First-principles data

At the vdW-DF-cx level, the point defect K_i (q = 0) in InKCs2Br4 [P2/m, No. 10] (pure-element reservoirs, 32-atom supercell) (remark: doubtful: it includes the strain energy of another functional's geometry) shows a defect formation energy of 0.72 eV.
According to HSE, NiTiBaAs2 [I-4m2, No. 119] (remark: doubtful: it includes the strain energy of another functional's geometry) has a formation energy from the elements of -1.04 eV per atom.
At the MACE-MPA-0 (machine-learned potential) level, ordered Y2Co2In0.5Ga0.5 [C2, No. 5] shows a formation energy from the elements of -0.35 eV per atom.
At the r²SCAN level, the point defect Al_B in Pt2Rh4Sc2B [I4/mmm, No. 139] (substitution level 1/4) shows an a-axis length of 5.742 Å, a c-axis length of 8.059 Å, an avg. dopant–NN distance (6 neighbors) of 2.278 Å and a relative change in volume per atom of 2.921 %.
According to HISS, a (100)-oriented film of Ir2Mg2Sr (thickness t ≈ 11 Å (ordered-cell indices)) has a computed band gap of 0.00 eV.
At the r²SCAN level, the (110) surface of AuAg4 [I4/m] (4.5 Å film) shows an average nearest-neighbour interatomic distance of 2.802 Å, a slab thickness between the outermost nuclei of 3.321 Å and a minimum distance between any two atoms of 2.793 Å.
At the HSE12 level, AlGa2Pd4Sc (10-10) [R-3m, No. 166] (t_film = 5.1 Å) (remark: doubtful: it includes the strain energy of another functional's geometry) shows a surface energy γ of 1.32 J m-2.
According to BEEF-vdW, ZnRuMnV [F-43m, No. 216] (remark: doubtful) has an electronic density of states near the Fermi level (within about 0.4 eV) of 0.727 states/eV per atom, a spin polarisation near the Fermi level of -61.47 % and a largest on-site spin moment of 2.614 μB.
According to HSE, Mn substituting for Hf in AlB2-type HfB2 [P6/mmm] (1 in 8) (remark: doubtful) has a spin polarisation near the Fermi level of 34.93 %.
According to r²SCAN, Mn2YB2 (100) [I4/mmm, No. 139] (t_film = 5.1 Å) (remark: doubtful) has an electronic density of states near the Fermi level (within about 0.2 eV) of 0.695 states/eV per atom, a spin polarisation near the Fermi level of -27.76 % and a largest on-site spin moment of 3.472 μB.
At the HSE level, the point defect Se_I (site 2 of 2) in ordered NaBr0.2I0.8 [I4/mmm, No. 139] (substitution level 1/12) shows an a-axis length of 4.523 Å, a c-axis length of 31.76 Å, an avg. dopant–NN distance (6 neighbors) of 3.106 Å and a relative change in volume per atom of -1.009 %.
At the BEEF-vdW level, Ni6PtFe2 [C2/m, No. 12] shows a net spin moment of 1.07 μB/atom.